First-principles data

- Sr3CaBr8 (I4/mmm), +3% uniaxial strain along [001], other dimensions held: PET-MAD-S 1.6 (machine-learned potential) lowest optical-branch frequency at the BZ center (negative for an imaginary mode) -27.71 cm-1
- Fr2NaInF6 (Fm-3m): GGA-PBEsol lowest optical-branch frequency at the BZ center (negative for an imaginary mode) 56.99 cm-1, average high-frequency dielectric constant 2.508, static refractive index n(0) averaged over directions 1.584, extraordinary minus ordinary refractive index 0.000
- hexagonal SnCuZr (P63mc), (0001) in-plane biaxial strain of +1.5%: r2SCAN meta-GGA lowest optical-branch frequency at the BZ center (negative for an imaginary mode) 93.63 cm-1
- PbAgBi (P63mc): r2SCAN meta-GGA lowest optical-branch frequency at the BZ center (negative for an imaginary mode) 28.24 cm-1
- Li2PbSSe2 (Cmc21): HSE06 hybrid DFT lowest optical-branch frequency at the BZ center (negative for an imaginary mode) 41.49 cm-1
- cubic SnCo2Sc (Fm-3m), under 15 GPa: PET-OMat-S (machine-learned potential) lowest optical-branch frequency at the BZ center (negative for an imaginary mode) 214.2 cm-1
- tau-MnAl (P4/mmm), +1% uniaxial strain along [100]: GGA-PBEsol lowest optical-branch frequency at the BZ center (negative for an imaginary mode) 297.9 cm-1
- tetragonal GeSi2 (I41/amd): r2SCAN meta-GGA lowest optical-branch frequency at the BZ center (negative for an imaginary mode) 105.4 cm-1, Tr(κL)/3 at 300 K 71.29 W/(m K), lattice thermal conductivity perpendicular to the c axis at 300 K 81.83 W/(m K)
- tetragonal GaPt5P (P4/mmm), ε_[110] = -1.5%, uniaxial: SevenNet-l3i5 (machine-learned potential) lowest optical-branch frequency at the BZ center (negative for an imaginary mode) 52.69 cm-1
- trigonal Ga2Au2CaSr (P-3m1): HSE06 hybrid DFT lowest optical-branch frequency at the BZ center (negative for an imaginary mode) 50.76 cm-1
- monoclinic GaAlIn2P2Sb2 (Cm), (010) in-plane biaxial strain of -2.4%: r2SCAN meta-GGA lowest optical-branch frequency at the BZ center (negative for an imaginary mode) 41.62 cm-1
- hexagonal HfSTe (P63mc): rev-vdW-DF2 lowest optical-branch frequency at the BZ center (negative for an imaginary mode) 21.95 cm-1
- cubic GaInKNaF6 (F-43m): r2SCAN meta-GGA lowest optical-branch frequency at the BZ center (negative for an imaginary mode) 41.45 cm-1
- rhombohedral In4S3SeTe2 (R3m), keeping the Sb4S3SeTe2 lattice: rVV10 lowest optical-branch frequency at the BZ center (negative for an imaginary mode) -122.7 cm-1
- pyrite-type silicon(IV) oxide, under 6 GPa: PBE0 lowest optical-branch frequency at the BZ center (negative for an imaginary mode) 348.6 cm-1
- Zn6SSe2Te3 (P3m1): r2SCAN meta-GGA lowest optical-branch frequency at the BZ center (negative for an imaginary mode) 28.68 cm-1, Tr(κL)/3 at 300 K 7.441 W/(m K), lattice thermal conductivity perpendicular to the c axis at 300 K 8.280 W/(m K), average κL at 300 K (isotopically pure) 7.683 W/(m K)
- trigonal Hg2Zn2SSe3 (P3m1): GGA-PBEsol lowest optical-branch frequency at the BZ center (negative for an imaginary mode) 23.71 cm-1
- monoclinic GaCdAgSe3 (Cm): PET-OMat-S (machine-learned potential) lowest optical-branch frequency at the BZ center (negative for an imaginary mode) 32.61 cm-1
- FeRh2In (P4/mmm): SevenNet-l3i5 (machine-learned potential) (remark: doubtful: it relaxed to a cell whose proportions differ from the given one's by over 8%) lowest optical-branch frequency at the BZ center (negative for an imaginary mode) -37.96 cm-1
- Nb4Pt (Fmmm): PET-OMAD-S (machine-learned potential) lowest optical-branch frequency at the BZ center (negative for an imaginary mode) 39.91 cm-1
- tetragonal SnScMg2 (P4/mmm), (001) in-plane biaxial strain of +1.2%: HSE06 hybrid DFT lowest optical-branch frequency at the BZ center (negative for an imaginary mode) 143.5 cm-1
- trigonal CdNa2STe (P3m1), shear strain of +1.12% between the [1-100] and [0001] directions: r2SCAN meta-GGA lowest optical-branch frequency at the BZ center (negative for an imaginary mode) 75.65 cm-1
- high-pressure clinoenstatite (magnesium metasilicate) (C2/c): PET-MAD-S 1.6 (machine-learned potential) lowest optical-branch frequency at the BZ center (negative for an imaginary mode) 169.1 cm-1
- Nb (Fddd), at 6 GPa: MEAM (force field) (remark: doubtful: it relaxed to a cell whose proportions differ from the given one's by over 8%) lowest optical-branch frequency at the BZ center (negative for an imaginary mode) 78.80 cm-1
- A15 SnMo3 (Pm-3n), (001) in-plane biaxial strain of -2%: GGA-PBEsol lowest optical-branch frequency at the BZ center (negative for an imaginary mode) 104.3 cm-1
- SnHg2MgTe4 (I-4): GGA-PBEsol lowest optical-branch frequency at the BZ center (negative for an imaginary mode) 17.83 cm-1
- triclinic ZnLiBO3 (P-1): r2SCAN meta-GGA lowest optical-branch frequency at the BZ center (negative for an imaginary mode) 76.74 cm-1, average high-frequency dielectric constant 2.924, static refractive index n(0) averaged over directions 1.710
- trigonal Ga3InP3Sb (P3m1), under 1 GPa: PET-OMat-S (machine-learned potential) lowest optical-branch frequency at the BZ center (negative for an imaginary mode) 34.84 cm-1
- Fe3Ni2 (C2/m): GGA-PBEsol lowest optical-branch frequency at the BZ center (negative for an imaginary mode) 50.66 cm-1
- rhombohedral Al5In2P3Sb4 (R3m): GGA-PBEsol lowest optical-branch frequency at the BZ center (negative for an imaginary mode) 24.71 cm-1
- HP1-silicon(IV) sulfide, under 2 GPa: r2SCAN+D3(BJ) lowest optical-branch frequency at the BZ center (negative for an imaginary mode) 93.66 cm-1
- Li2PbF6 (P-31m): GGA-PBEsol lowest optical-branch frequency at the BZ center (negative for an imaginary mode) 131.2 cm-1, average high-frequency dielectric constant 2.601, Tr(κL)/3 at 300 K 3.195 W/(m K), lattice thermal conductivity perpendicular to the c axis at 300 K 2.947 W/(m K), lattice thermal conductivity parallel to c (300 K) 3.693 W/(m K), average κL at 300 K (isotopically pure) 3.198 W/(m K)